formula, space group, functional, result
Fe-Ni-Pt compound FeNiPt₄, Cmmm, r²SCAN, Fe spin moment magnitude (with SOC) 3.46 μB; Ni spin moment magnitude (with SOC) 1.05 μB; Pt spin moment magnitude (with SOC) 0.37 μB; total spin magnetization with SOC 5.79 μB per formula unit
Sr-Sn compound SrSn₅, Immm, r²SCAN, ratio of absorption cross-section to particle volume for a small sphere suspended in water at wavelengths of 400 to 700 nm 11 μm²/μm³; ratio of absorption cross-section to particle volume for a small sphere suspended in water at wavelengths of 700 to 1350 nm 2.6 μm²/μm³
K2SnP2O7, P21/c, r²SCAN, b-axis hole effective mass 17 m_e; hole eff. mass (3° from bc-plane normal) 27 m_e; hole effective mass at 3° from the c axis 39 m_e
calcium copper silicide Ca₂Cu₂Si, C2/c, r²SCAN, bulk elastic modulus 61 GPa
MnPdPt2, P4/mmm, r²SCAN, largest spin magnetic moment in an atom-centered sphere 3.94 μB
Mn2Co21B6, Fm-3m, r²SCAN, Bader partial charge averaged over Mn sites 0.72 e; Bader partial charge averaged over Co sites 0.08 e; Bader partial charge averaged over B sites -0.52 e
Mg4IrPdIn2, P-6m2, r²SCAN, G 28.6 GPa; Young's modulus of elasticity 77.0 GPa; transverse contraction ratio 0.35; volumetric mass density 6.65 g/cm^3; bulk modulus (K) 82.0 GPa; universal anisotropy 0.77
copper hafnium selenide Cu₃HfSe₄, P4̄3m, r²SCAN, G 17.1 GPa; Young's modulus of elasticity 43.6 GPa; transverse contraction ratio 0.28; volumetric mass density 6.18 g/cm^3; bulk modulus (K) 32.8 GPa; universal anisotropy 0.52